DFT results

## w-ZnO with Na at 4.17% of the metal sites and charge-balancing vacancies at 2.08% of the O sites, σ = 0, Zn$_{46}$Na$_{2}$O$_{47}$ SQS (one configuration), homogeneous P reversal, wurtzite → h-BN-like → inverted wurtzite
HSE06 on r2SCAN+rVV10 geometries results
theoretical band gap (at the transition state): 2.50 eV

## amorphous oxide with a metal composition of In:Ga:Zn = 2:3:1, O atom (bonded to 3 In and 1 Zn; 2.43 Å from the defect) at interstitial H (charge -1; as H on metal; nearest metals Zn at 1.7 Å, Ga at 2.0 Å, In at 2.2 Å, In at 2.3 Å and Zn at 2.9 Å)
HSE06 on r2SCAN geometries results
remark: such values missed their lab check; a learned potential made the glass; usually not the lowest form at this charge
quadrupole coupling C_Q of ¹⁷O: -2.28 MHz

## amorphous InGaO_x (In/Ga = 3/1), Ga atom (neighbours O at 1.82, 1.85 and 1.86 Å; H at 1.56 Å; nearest metal Ga at 3.02 Å; 1.56 Å from the defect) at an O vacancy holding one H (charge +1; as H on metal; the missing O was bonded to 2 In and 2 Ga; nearest metals Ga at 1.9 Å, In at 2.3 Å, Ga at 2.4 Å, In at 2.5 Å and Ga at 3.4 Å)
r2SCAN ΔSCF results
remark: not checked against measurements; a learned potential made the glass; the structure isn't a minimum in HSE06; includes a lasting rearrangement of the glass; without the cell's charged background, about 0.2 eV higher per unit of positive charge
core-level Ga 2p binding-energy shift (relative to its element's mean in the defect-free film): -0.11 eV

## C-substituted BP (F-43m, 1.56% C occupancy on the B site, 6.7×10²⁰ cm⁻³), periodic neutral impurities, r2SCAN lattice of the undoped host, spin-orbit coupling neglected
r2SCAN results
remark: the same calculation in HSE06 missed its lab check; the Fermi level is uncertain
Fermi level above the valence band edge: 1.502 eV

## amorphous In-Ga-Zn oxide (In:Ga:Zn = 1:1:4), Zn atom (bonded to 4 O at 1.93 to 2.04 Å), defect-free, quenched sample 5
HSE06 on r2SCAN geometries results
remark: such values missed their lab check; a learned potential made the glass
quadrupole coupling C_Q of ⁶⁷Zn: 19.9 MHz

## HfO2 in Pca21, Si on Hf's site, net spin 0 μB at charge 0 and 1 μB at charge -1, in a metastable form at charge 0
DD-r2SCAN + one-dimensional multiphonon theory with HSE06 coupling results
remark: the carrier changes its orbital on the way; from an extrapolated curve; such values missed their lab check badly, and real capture can be far faster
direct multiphonon capture cross-section at 300 K (electron capture at charge 0): 4.2e-15 cm²

## Ru(10-10) + 6.5 Cl/nm² (adsorbed on the bare surface), reaction HCl(g) → Cl(surface) + 1/2 H2(g), A = 0.92 nm² per surface cell
rev-vdW-DF2//r2SCAN+rVV10 results
remark: r2SCAN+rVV10 missed its lab check; r2SCAN+rVV10's magnetism here may be an artefact
mean reaction energy (from zero up to this coverage): -1.60 eV

## 4H-SiC in P6$_{3}$mc, complex of phosphorus on the silicon site and a silicon vacancy, hk configuration on the Si sublattice, M = 3 μB (q = 0) and 2 μB (q = -1), metastable geometry in the 0 charge state
HISS results
remark: such values missed their lab check
vertical emission energy if radiative (electron capture at charge 0): 1.25 eV
vertical photoionization energy (electron release from charge -1): 2.00 eV
vertical emission energy if radiative (hole capture at charge -1): 1.68 eV
vertical photoionization energy (hole release from charge 0): 2.44 eV

## zircon-type HfSiO$_{4}$, iron on the hafnium site, charge 0, spin 3, about C1 symmetry, nucleus: O with 1 Si at 1.67 Å and 1 Hf at 2.14 Å, 2.8 Å from the atom with the most spin
HSE06 results
remark: the ground state is unsure
net p spin on the atom (in its PAW sphere): 0.594 electrons

## H/Ge(111) (1 ML, on-top sites), ordered monolayer of the alkene C10H20 (Ge-H* + R-CH=CH2 → Ge-CH2CH2R*, R = octyl), coverage 3.61 molecules nm⁻², 1 per surface cell
rev-vdW-DF2 results
remark: this kind of calculation missed its lab check
monolayer thickness (from the uncoated surface's top atom to the molecules', not counting H): 9.2 Å

## pristine NiAl (110) facet, N atom (bonded to 2 C and Hf; one of 2 alike) of intact adsorbed HfCp(NMe2)3, at a coverage of 1.08/nm²
RPBE ΔSCF on r2SCAN+rVV10 geometries results
remark: not checked against measurements; the hole is probably overscreened in this small cell; a charge-transfer final state, so the main line may lie higher
core-level N 1s binding-energy shift (relative to N bonded to 2 C and Hf in gaseous HfCp(NMe2)3, a mean over 3 such atoms, after adding the adsorbate-free surface's work function): 0.85 eV

## baddeleyite (ZrO$_{2}$), complex of hafnium on the zirconium site and silicon on the zirconium site, charge -1, spin 1/2, about C1 symmetry, nucleus: Hf with 7 O at 2.04 to 2.26 Å, part of the defect, 3.45 Å from the atom with the most spin
HSE06 results
net spin on the atom (in its Voronoi cell): 0.009 electrons
net p spin on the atom (in its PAW sphere): 0.001 electrons
net d spin on the atom (in its PAW sphere): 0.009 electrons

## MoSi2 in I4/mmm, dissolved Be, rich limits set by the pure elements or spontaneous vacancies, ignoring other compounds
RPBE on r2SCAN geometries results
remark: the same calculation in r2SCAN missed its lab check; may not be converged with the cell's size; this route is in doubt
equilibrium activation energy of diffusion by Si vacancies, from its most stable site (Mo-rich): 2.42 eV
equilibrium activation energy of diffusion by Si vacancies, from its most stable site (Si-rich): 3.11 eV

## the reactant complex of the gas-phase oxidative addition Cu(acac) + NH3 → CuH(acac)(NH2), singlet; acac: acetylacetonate
r2SCAN-D4//ωB97X-D3(BJ) results
remark: not checked against measurements
enthalpy at 298 K relative to the separated reactants: -123.0 kJ/mol

## amorphous GaZnO_x (Ga/Zn = 2/1), Ga atom (bonded to 6 O; 3.63 Å from the defect) at an O vacancy (charge 0; the missing O was bonded to 2 Ga and 2 Zn; nearest metals Ga at 1.6 Å, Ga at 1.8 Å, Zn at 2.5 Å, Zn at 2.6 Å and Zn at 2.8 Å)
LAK on r2SCAN geometries results
remark: such values missed their lab check; a learned potential made the glass
quadrupole coupling C_Q of ⁷¹Ga: 14.9 MHz

## parallel WSi$_{2}$N$_{4}$ bilayer with the top layer sliding from AbBcBbA BcCaCcB to AbBcBbA CaAbAaC stacking, under a normal load of 2 GPa, stacking sequence read from the bottom, uppercase = anion
optB86b-vdW results
remark: the same calculation in r2SCAN+rVV10 missed its lab check
width of a shear domain wall (Frenkel-Kontorova model): 5.83 nm